Calculated properties

CdB2HfO6 (R-3) by PBEsol => a-axis length 4.903 Å, lattice parameter c 15.61 Å, mass density 6.264 g/cm3, average distance from each atom to its closest neighbor 1.545 Å, shortest O nearest-neighbour distance 1.381 Å, maximum distance from O to its first-shell neighbors 1.381 Å